DFT results

DFT-r2SCAN predicts that an O atom (bonded to 2 In, 1 Ga and 1 Zn; 2.66 Å from the defect) at interstitial H (charge +1; as a hydroxyl; nearest metals Zn at 2.4 Å, Zn at 2.4 Å, In at 2.6 Å, Zn at 2.7 Å and In at 2.9 Å) in InGaZnO₄ (amorphous, quench rate = 3 K/ps) (remark: such values missed their lab check; a learned potential made the glass) has a quadrupole coupling C_Q of ¹⁷O of -2.61 MHz and a field-gradient asymmetry η of 0.11.